Computed values

PBEsol + Boltzmann transport with a constant mean free path run on CaZn2Al2 in No. 139, structure optimized with r2SCAN (remark: the same calculation in r2SCAN missed its lab check) finished: ordinary low-field Hall coefficient R_H for B ∥ a at 295 K (negative for electrons) = 1.08 ×10⁻¹⁰ m³/C, low-field ordinary Hall coeff. (295 K, B ∥ c, n-type negative) = 2.48 ×10⁻¹⁰ m³/C, direction-averaged ordinary low-field Hall coefficient R_H at 295 K (negative for electrons) = 1.55 ×10⁻¹⁰ m³/C
PBE0-D3(BJ)//ωB97X-D3(BJ) run on gas-phase dissociation ZnCl(hfac) → Zn(hfac) + Cl, hfac: hexafluoroacetylacetonato (remark: not checked against measurements) finished: bond cleavage energy at 0 K = 4.39 eV
RPBE + dilute-defect thermodynamics with r²SCAN vibrations run on Al2Y in No. 227, Y self-interstitial (Y_{i}), non-split, open-site interstitial, lowest E_f of those found (remark: not checked against measurements) finished: lg c_d at thermal equilibrium, 400 °C, stoichiometric material, c_d per lattice site = -40.6, log10 of the equilibrium defect site fraction (per lattice site) at 400 °C, 0.2 at.% Al excess = -46.0, log10 of the equilibrium defect site fraction (per lattice site) at 400 °C, 0.2 at.% Y excess = -35.0
r2SCAN run on monoclinic zirconium(IV) oxide, As-on-O substitution (As_{O}), charge state +1, at the O site coordinated by 3 Zr at 2.05–2.16 Å (remark: such values missed their lab check) finished: ΔE_B(O 1s) w.r.t. perfect bulk (initial-state approx., 1 atom, 4.5 Å from defect center) = 0.45 eV
r2SCAN run on diamond cubic elemental silicon, Sn on a lattice site neighboring N on a lattice site (Sn_{Si}–N_{Si}), ground-state structure at each charge state q finished: acceptor ionization energy (0/-1) = 0.70 eV, ∂(ε(0/-1) − E_VBM)/∂P = -8 meV/GPa, linear pressure coefficient of E_CBM − ε(0/-1) = -10 meV/GPa
PW6B95-D3(BJ)//ωB97X-D3(BJ) run on encounter complex in the gas-phase silyl-transfer reaction between RhCl(CO)2 and Si2H6 yielding Rh(SiH3)(CO)2 and SiH3Cl, singlet spin state (remark: not checked against measurements) finished: relative enthalpy at 298 K (vs. separated reactants) = -90.0 kJ/mol
B2GP-PLYP-D3(BJ)//ωB97X-D3(BJ) run on gaseous AlH2F, name: fluorodihydridoaluminium finished: vertical IP = 11.62 eV, adiabatic ionisation energy = 10.93 eV
scalar-relativistic r²SCAN run on free pair of neutral beryllium and iron atoms, different orbitals for different spins, lowest state found finished: ⟨S²⟩ value at R = 1.4 Å = 2.43, ⟨S²⟩ value at R = 1.5 Å = 2.63, ⟨S²⟩ value at R = 1.6 Å = 2.82, ⟨S²⟩ value at R = 1.8 Å = 6.17, ⟨S²⟩ value at R = 2 Å = 6.21
detailed balance with unit sticking on r²SCAN+rVV10//rev-vdW-DF2 run on SiCl3OC(CH3)(CHC(CH3)(O)) adsorbed on Si-terminated NiSi2(111) (remark: the same calculation in rev-vdW-DF2 missed its lab check on binding energies; a lower, chelated state may have been missed) finished: log10 k_des(200 °C) in s⁻¹ = 0.0, log10 k_des(300 °C) in s⁻¹ = 3.3, log10 k_des(400 °C) in s⁻¹ = 5.7
r²SCAN+rVV10//rev-vdW-DF2 run on N(CH3)2(ads) → CH3NCH2(ads) + H(ads) on CoAl(110) with mixed Al/Co termination (remark: the same calculation in rev-vdW-DF2 missed its lab check; the slab's lower magnetic state isn't used) finished: forward activation barrier from the adsorbed reactant = 0.29 eV
ωB97M-V with measured sublimation enthalpies and rev-vdW-DF2's formation energy of the solid run on the reaction Ni(PF3)4(g) + 1/2 [AlI3]2(g) + 3/2 H2(g) → NiAl(s) + 4 PF3(g) + 3 HI(g) (remark: this method missed its lab check) finished: heat of reaction at 298 K (ΔH) = 3.04 eV
HSE06 on r²SCAN geometries run on amorphous multicomponent oxide with In, Ga and Zn cations in a mole ratio of 1:2:1, O atom (bonded to 2 In, 1 Ga and 1 Zn at 1.95 to 2.28 Å), quenched, defect-free, sample ID 4 (remark: such values missed their lab check; a learned potential made the glass) finished: ¹⁷O NMR quadrupolar coupling parameter C_Q = 2.66 MHz